Compound & Space group & Case & Method & Calculated band gap [eV] \\
\hline
TlGaF₆ & R3̄, No. 148 & - & hybrid DFT (HSE06) & 4.95 \\
Al₆P₅As & C222, No. 21 & uniaxial [010] strain of +0.8% & hybrid DFT (HSE06) & 2.15 \\